Calculated properties

formula; space group; theory; result
C10H12Br2O2; P-1; r2SCAN+rVV10 shifted to the HSE06 gap; "static refractive index n(0) 1.81; ε∞ 3.28; optical constant n at 589 nm 1.88; long-wavelength birefringence 0.260; refractive-index anisotropy at 589 nm 0.342; νd 14"
RhY2Na3O6; C2/m; r2SCAN shifted to the HSE06 gap; "static refractive index n(0) 1.95; ε∞ 3.79; optical constant n at 589 nm 1.99; long-wavelength birefringence 0.128; refractive-index anisotropy at 589 nm 0.145; νd 26"
PdNa2C2; P-3m1; r2SCAN shifted to the HSE06 gap; "static refractive index n(0) 2.48; ε∞ 6.13; optical constant n at 589 nm 3.36; long-wavelength birefringence 0.802; refractive-index anisotropy at 589 nm 1.367; direct absorption edge (α = 1 μm⁻¹) 1.92 eV"
CsIrTe2; R3m; r2SCAN+rVV10 shifted to the HSE06 gap; "static refractive index n(0) 3.20; ε∞ 10.2; optical constant n at 589 nm 4.58; long-wavelength birefringence 0.533; refractive-index anisotropy at 589 nm 1.665; direct absorption edge (α = 1 μm⁻¹) 1.82 eV"
Fr2(NO2)(NO3); Ima2; r2SCAN shifted to the HSE06 gap; "static refractive index n(0) 1.62; ε∞ 2.62; optical constant n at 589 nm 1.64; long-wavelength birefringence 0.115; refractive-index anisotropy at 589 nm 0.125; νd 44"
BaMgBe2B2O6F2; P-3c1; r2SCAN shifted to the HSE06 gap; "static refractive index n(0) 1.63; ε∞ 2.67; optical constant n at 589 nm 1.64; long-wavelength birefringence 0.038; refractive-index anisotropy at 589 nm 0.039; νd 85"
CdGd2S4; Fd-3m; r2SCAN+rVV10 shifted to the HSE06 gap; "static refractive index n(0) 2.38; ε∞ 5.68; optical constant n at 589 nm 2.56; direct absorption edge (α = 1 μm⁻¹) 2.87 eV; computed absorption threshold measured from the band-gap energy 0.88 eV; direct absorption edge (α = 10 μm⁻¹) 3.55 eV"
Fe5O2F8; P21/c; r2SCAN+U shifted to the HSE06 gap; "static refractive index n(0) 1.76; ε∞ 3.09; optical constant n at 589 nm 1.83; long-wavelength birefringence 0.184; refractive-index anisotropy at 589 nm 0.262; direct absorption edge (α = 1 μm⁻¹) 2.97 eV"
NaBiSeS; R3m; r2SCAN+rVV10 shifted to the HSE06 gap; "static refractive index n(0) 3.03; ε∞ 9.16; optical constant n at 589 nm 3.51; long-wavelength birefringence 0.242; refractive-index anisotropy at 589 nm 0.367; direct absorption edge (α = 1 μm⁻¹) 2.36 eV"
Na3Cd2FeO6; C2/m; r2SCAN+U shifted to the HSE06 gap; "static refractive index n(0) 2.36; ε∞ 5.56; optical constant n at 589 nm 2.94; long-wavelength birefringence 0.258; refractive-index anisotropy at 589 nm 0.692; direct absorption edge (α = 1 μm⁻¹) 2.00 eV"
SrSeHBr; C2/m; r2SCAN+rVV10 shifted to the HSE06 gap; "static refractive index n(0) 1.82; ε∞ 3.30; optical constant n at 589 nm 1.86; long-wavelength birefringence 0.019; refractive-index anisotropy at 589 nm 0.021; νd 25"
NaIO2F2; Cmcm; r2SCAN shifted to the HSE06 gap; "static refractive index n(0) 1.69; ε∞ 2.85; optical constant n at 589 nm 1.72; long-wavelength birefringence 0.212; refractive-index anisotropy at 589 nm 0.231; νd 36"
BiGd3O7; Cmcm; r2SCAN shifted to the HSE06 gap; "static refractive index n(0) 2.10; ε∞ 4.40; optical constant n at 589 nm 2.17; long-wavelength birefringence 0.052; refractive-index anisotropy at 589 nm 0.057; νd 18"
C4H14Cl2N2OV; C2/c; r2SCAN+rVV10 shifted to the HSE06 gap; "static refractive index n(0) 1.63; ε∞ 2.65; optical constant n at 589 nm 1.64; long-wavelength birefringence 0.069; refractive-index anisotropy at 589 nm 0.072; νd 52"
K2Al2As2O7; P-3m1; r2SCAN shifted to the HSE06 gap; "static refractive index n(0) 1.66; ε∞ 2.77; optical constant n at 589 nm 1.69; long-wavelength birefringence 0.052; refractive-index anisotropy at 589 nm 0.058; νd 39"
La2NaSbO6; R-3; r2SCAN shifted to the HSE06 gap; "static refractive index n(0) 1.94; ε∞ 3.78; optical constant n at 589 nm 1.98; long-wavelength birefringence 0.054; refractive-index anisotropy at 589 nm 0.057; νd 43"
InAgGeSe4; I-4; r2SCAN+rVV10 shifted to the HSE06 gap; "static refractive index n(0) 2.77; ε∞ 7.68; optical constant n at 589 nm 3.19; long-wavelength birefringence 0.040; refractive-index anisotropy at 589 nm 0.049; direct absorption edge (α = 1 μm⁻¹) 1.92 eV"
LaCmO2Cl2; P4mm; r2SCAN shifted to the HSE06 gap; "static refractive index n(0) 2.00; ε∞ 3.98; optical constant n at 589 nm 2.03; long-wavelength birefringence 0.033; refractive-index anisotropy at 589 nm 0.035; νd 45"
Ga2SbOCl7; P21/m; r2SCAN+rVV10 shifted to the HSE06 gap; "static refractive index n(0) 1.81; ε∞ 3.29; optical constant n at 589 nm 1.85; long-wavelength birefringence 0.035; refractive-index anisotropy at 589 nm 0.040; νd 28"
BaMg(SeO4)2; R-3; r2SCAN shifted to the HSE06 gap; "static refractive index n(0) 1.73; ε∞ 3.01; optical constant n at 589 nm 1.75; long-wavelength birefringence 0.048; refractive-index anisotropy at 589 nm 0.051; νd 57"
sodium trihydrogen selenite (NaH3Se2O6); P21/c; r2SCAN shifted to the HSE06 gap; "static refractive index n(0) 1.72; ε∞ 2.97; optical constant n at 589 nm 1.75; long-wavelength birefringence 0.048; refractive-index anisotropy at 589 nm 0.053; νd 41"
Pd4Ti3As4; I-42m; r2SCAN shifted to the HSE06 gap; "static refractive index n(0) 4.20; ε∞ 17.7; optical constant n at 589 nm 6.13; long-wavelength birefringence 0.048; refractive-index anisotropy at 589 nm 0.159; direct absorption edge (α = 1 μm⁻¹) 1.54 eV"
ZnCaOSe; P63mc; r2SCAN shifted to the HSE06 gap; "static refractive index n(0) 2.19; ε∞ 4.81; optical constant n at 589 nm 2.28; long-wavelength birefringence 0.120; refractive-index anisotropy at 589 nm 0.148; νd 18"
Nb3Tl2Br9; C2/m; r2SCAN+rVV10 shifted to the HSE06 gap; "static refractive index n(0) 2.68; ε∞ 7.16; optical constant n at 589 nm 2.46; long-wavelength birefringence 0.009; refractive-index anisotropy at 589 nm 0.131; direct absorption edge (α = 1 μm⁻¹) 1.43 eV"
PbBa4O5; I4; r2SCAN shifted to the HSE06 gap; "static refractive index n(0) 2.09; ε∞ 4.36; optical constant n at 589 nm 2.17; long-wavelength birefringence 0.045; refractive-index anisotropy at 589 nm 0.055; νd 19"
Fe2Sm2O3Se2; I4/mmm; r2SCAN shifted to the HSE06 gap; "static refractive index n(0) 2.34; ε∞ 5.49; optical constant n at 589 nm 2.44; long-wavelength birefringence 0.167; refractive-index anisotropy at 589 nm 0.215; νd 17"
O3-potassium chromium disulfide; -; r2SCAN shifted to the HSE06 gap; "static refractive index n(0) 2.44; ε∞ 5.97; optical constant n at 589 nm 2.65; long-wavelength birefringence 0.239; refractive-index anisotropy at 589 nm 0.331; direct absorption edge (α = 1 μm⁻¹) 2.91 eV"
C24H20O10S2; P-1; r2SCAN+rVV10 shifted to the HSE06 gap; "static refractive index n(0) 1.88; ε∞ 3.55; optical constant n at 589 nm 1.98; long-wavelength birefringence 0.450; refractive-index anisotropy at 589 nm 0.549; νd 11"
Sc2YRb3Se6; C2/m; r2SCAN+rVV10 shifted to the HSE06 gap; "static refractive index n(0) 2.34; ε∞ 5.48; optical constant n at 589 nm 2.52; long-wavelength birefringence 0.132; refractive-index anisotropy at 589 nm 0.198; direct absorption edge (α = 1 μm⁻¹) 3.20 eV"
caesium tetrabromozincate (Cs2ZnBr4); P21/m; r2SCAN+rVV10 shifted to the HSE06 gap; "static refractive index n(0) 1.74; ε∞ 3.02; optical constant n at 589 nm 1.77; long-wavelength birefringence 0.007; refractive-index anisotropy at 589 nm 0.007; νd 35"
VMnTl2F6; Fm-3m; r2SCAN+U shifted to the HSE06 gap; "static refractive index n(0) 1.80; ε∞ 3.24; optical constant n at 589 nm 1.84; direct absorption edge (α = 1 μm⁻¹) 3.52 eV; computed absorption threshold measured from the band-gap energy 1.29 eV; direct absorption edge (α = 10 μm⁻¹) 5.64 eV"
TlBiCoCl6; P312; r2SCAN+U+rVV10 shifted to the HSE06 gap; "static refractive index n(0) 1.94; ε∞ 3.75; optical constant n at 589 nm 1.99; long-wavelength birefringence 0.035; refractive-index anisotropy at 589 nm 0.039; νd 22"